{"compound": "monoclinic HfO2", "space_group": "P21/c", "system": "N on O's site, on the O site with 3 Hf neighbours at a mean 2.08 Å, net spin 1 μB at charge +4 and 0 μB at charge +3, in a metastable form at charge +3", "method": "r2SCAN", "remark": "it has rearranged away from the named sites; one charge is never the lowest (negative U); this method missed its lab check", "(4+/3+) thermodynamic transition level above the valence band edge [eV]": 0.84, "(4+/3+) thermodynamic transition level below the conduction band edge [eV]": 3.74}